Simulation summary

Within PBE0, TiSi2O6 in C222 (C222 order with 33% unlike pairs) (remark: doubtful: it includes the strain energy of another functional's geometry) is found to have a configurational energy relative to the ordered C222 structure containing 67% unlike pairs of 15.10 meV atom⁻¹.